DFT results

When the gas-phase reaction GaF(OH)2 → Ga(OH)2 + F is calculated with r2SCAN-D4//PBE0-D3(BJ) (remark: not checked against measurements), the bond dissociation enthalpy at 298 K is 509.3 kJ/mol.